DFT results

When perovskite-type BaTiO3 in which tin replaces 6 of the titanium atoms in 8 formula units (one quasi-random cell, stress-free, space group P4mm, pseudocubic axes a ≤ b ≤ c) is calculated with DFT (LDA) (remark: the same calculation in PBEsol on the r2SCAN+rVV10 structure missed its lab check), the optical dielectric constant along the a axis is 4.95, the electronic dielectric constant ε∞ along b is 4.95 and the clamped-ion dielectric constant in the c direction is 4.84.

We ran DFT (LDA) on rutile TiO2 with 1 Hf for Ti in 8 formula units ((110) film clamped to the lattice of IrO2, space group Cm, the ideal rutile cell's axes a ≤ b) (remark: the same calculation in PBEsol on the r2SCAN+rVV10 structure missed its lab check; functionals give different space groups; for one orientation of the dopants) and found that its optical dielectric constant along the a axis is 7.26, its electronic dielectric constant ε∞ along b is 7.26 and its clamped-ion dielectric constant in the c direction is 7.68.

When Ruddlesden-Popper-type Ca3Ti2O7 ((001) film at -2% biaxial strain, space group Cmc21, the ideal Ruddlesden-Popper cell's axes a ≤ b) is calculated with PBEsol on r2SCAN+rVV10 geometries (remark: this method missed its lab check), the optical dielectric constant along the a axis is 5.62, the electronic dielectric constant ε∞ along b is 5.62 and the clamped-ion dielectric constant in the c direction is 5.27.

When rutile TiO2 ((001) film at +2% biaxial strain, space group I-4, the ideal rutile cell's axes a ≤ b) is calculated with DFT-PBEsol (remark: the same calculation in PBEsol on the r2SCAN+rVV10 structure missed its lab check), the optical dielectric constant along the a axis is 6.73, the electronic dielectric constant ε∞ along b is 6.73 and the clamped-ion dielectric constant in the c direction is 8.55.

We ran DFT (LDA) on perovskite-phase BaZrO3 ((001) film at +2% biaxial strain, space group Fmmm, pseudocubic axes a ≤ b) (remark: the same calculation in PBEsol on the r2SCAN+rVV10 structure missed its lab check; its symmetry isn't settled) and found that its optical dielectric constant along the a axis is 4.96, its electronic dielectric constant ε∞ along b is 4.90 and its clamped-ion dielectric constant in the c direction is 4.93.

We ran DFT (LDA) on a rutile TiO2 supercell (8 formula units) with 1 Ge substituting for Ti ((001) film at -2% biaxial strain, space group C2/m, the ideal rutile cell's axes a ≤ b) (remark: the same calculation in PBEsol on the r2SCAN+rVV10 structure missed its lab check) and found that its optical dielectric constant along the a axis is 7.12, its electronic dielectric constant ε∞ along b is 7.12 and its clamped-ion dielectric constant in the c direction is 8.15.

When Ruddlesden-Popper-type Ca2TiO4 ((001) film at 0% biaxial strain, space group Pbca, the ideal Ruddlesden-Popper cell's axes a ≤ b) is calculated with DFT (LDA) (remark: the same calculation in PBEsol on the r2SCAN+rVV10 structure missed its lab check), the optical dielectric constant along the a axis is 5.16, the electronic dielectric constant ε∞ along b is 5.16 and the clamped-ion dielectric constant in the c direction is 4.83.

We ran DFT (LDA) on (Mg, F) co-doped rutile TiO2 with 1 Mg replacing Ti and 2 F replacing O in 8 formula units (lowest arrangement found, stress-free, space group C2/m, the ideal rutile cell's axes a ≤ b) (remark: the same calculation in PBEsol on the r2SCAN+rVV10 structure missed its lab check) and found that its optical dielectric constant along the a axis is 5.97, its electronic dielectric constant ε∞ along b is 5.97 and its clamped-ion dielectric constant in the c direction is 7.18.

We ran DFT-PBEsol on O-site co-substituted SrHfO3 perovskite (1 N + 1 F, 8-f.u. cell) (lowest arrangement found, stress-free, space group P1, pseudocubic axes a ≤ b ≤ c) (remark: the same calculation in PBEsol on the r2SCAN+rVV10 structure missed its lab check) and found that its optical dielectric constant along the a axis is 4.42, its electronic dielectric constant ε∞ along b is 4.45 and its clamped-ion dielectric constant in the c direction is 4.49.

We ran DFT-PBEsol on perovskite-type SrZrO3 in which calcium replaces 2 of the strontium atoms in 8 formula units (one quasi-random cell, stress-free, space group P21/m, pseudocubic axes a ≤ b ≤ c) (remark: the same calculation in PBEsol on the r2SCAN+rVV10 structure missed its lab check) and found that its optical dielectric constant along the a axis is 4.65, its electronic dielectric constant ε∞ along b is 4.67 and its clamped-ion dielectric constant in the c direction is 4.71.

When a superlattice of alternating (110) layers of perovskite SrTiO3 and CaZrO3 (1 and 1 cation planes in turn, stress-free, space group Ccc2, pseudocubic axes a ≤ b) is calculated with PBEsol on r2SCAN+rVV10 geometries (remark: this method missed its lab check), the optical dielectric constant along the a axis is 5.11, the electronic dielectric constant ε∞ along b is 5.11 and the clamped-ion dielectric constant in the c direction is 4.82.

When an anatase TiO2 supercell of 8 formula units with 2 Al substituting for Ti and 2 F for O (lowest arrangement found, stress-free, space group P2221, the ideal anatase cell's axes a ≤ b) is calculated with DFT (LDA) (remark: the same calculation in PBEsol on the r2SCAN+rVV10 structure missed its lab check), the optical dielectric constant along the a axis is 5.74, the electronic dielectric constant ε∞ along b is 5.74 and the clamped-ion dielectric constant in the c direction is 4.75.

We ran PBEsol on r2SCAN+rVV10 geometries on perovskite-phase TbScO3 (stress-free, space group Pnma, pseudocubic axes a ≤ b ≤ c) (remark: this method missed its lab check) and found that its optical dielectric constant along the a axis is 4.90, its electronic dielectric constant ε∞ along b is 4.90 and its clamped-ion dielectric constant in the c direction is 4.64.

We ran DFT-PBEsol on Ga-substituted rutile TiO2 (8-f.u. supercell, 2 Ga_Ti, 1 oxygen vacancy) (lowest arrangement found, (101) film clamped to the lattice of RuO2, space group P1, the ideal rutile cell's axes) (remark: the same calculation in PBEsol on the r2SCAN+rVV10 structure missed its lab check; for one orientation of the dopants) and found that its optical dielectric constant along the a axis is 6.23, its electronic dielectric constant ε∞ along b is 5.98 and its clamped-ion dielectric constant in the c direction is 6.97.

We ran PBEsol on r2SCAN+rVV10 geometries on rutile TiO2–SiO2 with (101) superlattice ordering (2 and 1 cation planes in turn, stress-free, space group P21/c, the ideal rutile cell's axes) (remark: this method missed its lab check) and found that its optical dielectric constant along the a axis is 5.77, its electronic dielectric constant ε∞ along b is 5.99 and its clamped-ion dielectric constant in the c direction is 6.81.

When anatase TiO2 with 1 N for O and 1 interstitial H in 8 formula units (lowest arrangement found, stress-free, space group Cm, the ideal anatase cell's axes a ≤ b) is calculated with PBEsol on r2SCAN+rVV10 geometries (remark: this method missed its lab check), the optical dielectric constant along the a axis is 6.97, the electronic dielectric constant ε∞ along b is 7.13 and the clamped-ion dielectric constant in the c direction is 6.34.